## AgCuIn6 (C2/m, no. 12), (110) facet, 3.9 Å thick
PBE results
work function φ: 4.02 eV

## PdAuCuSn2 (P3m1, no. 156), (11-20) facet, 6.7 Å thick
PBEsol results
work function φ: 4.52 eV